Calculated properties

At the optB86b-vdW level, vacancy-ordered double perovskite cesium hexabromopalladate (species: Pd, start: crystal) shows an energy to give off solid Pd of 1.55 eV per Pd atom and a mass fraction released as Pd in the first step of 12.5 %.